Computed values

* H-covered Si(110) surface, apart from the reacting sites, reaction Si2H6(g) → SiH3* + SiH3* (dissociative adsorption) at two bonded surface atoms (bare Si and bare Si), 1.25 nm² cell: rev-vdW-DF2//r2SCAN+rVV10 (remark: not checked against measurements) adsorption energy before reaction (negative if bound) -0.45 eV, reaction energy relative to the separated reactants -2.34 eV
* Mo(110) surface carrying 1.2 adsorbed hydrogen atoms per nm², with no termination before adsorption, 0.84 nm² cell: r2SCAN+rVV10 (remark: this method missed its lab check on level shifts) surface work function 4.67 eV, shift in work function (ΔΦ) caused by the surface modification 0.01 eV
* (2×2)-O_hcp/Ru(0001) at θ_O = 0.25, C atom (in C7H5O2Ru; bonded to O and Ru, and to 3 Ru of the surface; one of 2 alike) of reacted RuCpEt(CO)2 (split into C7H5O2Ru (on Ru) and C2H5 (on Ru)), coverage 0.99 per nm²: RPBE ΔSCF on r2SCAN+rVV10 geometries (remark: not checked against measurements; other products may be lower) core-level C 1s binding-energy shift (relative to C bonded to O and Ru in gaseous RuCpEt(CO)2, after adding the adsorbate-free surface's work function) -1.82 eV
* one Ru atom on free-standing pristine graphene sheet under 2% biaxial tension: r2SCAN+rVV10 (remark: not checked against measurements; the saddle is unconfirmed; assumes that the spin changes freely) barrier to cross the sheet from its landing position 7.46 eV
* orthorhombic Ni2 Si1 (101) (Pnma), outer planes as cut: Ni/Ni/Si/Ni at depths of 0.0/0.1/0.3/0.6 Å, axes: 5.0 × 3.7 × 7.0 Å: RPBE//rev-vdW-DF2 (remark: not checked against measurements) surface formation energy (at mid-range chemical potentials) 2.21 J/m2
* a shorted capacitor of wurtzite GaN (0001) between NiAl(110) electrodes, 8 cation planes thick, CsCl-type NiAl strained to fit the film, abrupt single-domain model: RPBE on r2SCAN+rVV10 geometries (remark: the same calculation in HSE06 missed its lab check; a band edge is near the Fermi level in r2SCAN+rVV10, so carriers may spill into the film; in GaN, electron barriers came out too high and hole barriers too low) Schottky barrier for electrons ΦBn (P away from the contact) 0.16 eV, Φn (P pointing toward the interface) 0.94 eV, φBp at the interface where P points from the electrode into the film 1.85 eV, hole SBH at the interface on the head side of the polarization vector 1.07 eV
* Ge(110), with one H on each top Ge atom, etch step (*Ge)(*GeH)2GeH + H2O(g) + NH3(g) → (*Ge)(*GeH)2Ge(OH) + H2(g) + NH3(g) (H2O replacing H, with NH3 as the proton's relay), 1.36 nm² cell: transition-state theory on r2SCAN+rVV10 (remark: this method missed its lab check on barriers) common logarithm of the rate coefficient in s⁻¹ for crossing the barrier from the adsorbed state at 25 °C -13.1, common logarithm of the rate coefficient in s⁻¹ for crossing the barrier from the adsorbed state at 250 °C -3.3, common logarithm of the rate coefficient in s⁻¹ for crossing the barrier from the adsorbed state at 600 °C 1.8
* Hf0.5Zr0.5O2 (polar orthorhombic Pca2₁) doped with In on 12.5% of the cation sublattice and charge-balanced by vacancies on 3.12% of O sites, stress-free, one quasi-random Hf14Zr14In4O62 cell: r2SCAN (remark: not checked against measurements) cell parameter a 5.258 Å, b-axis length 5.068 Å, c lattice parameter 5.114 Å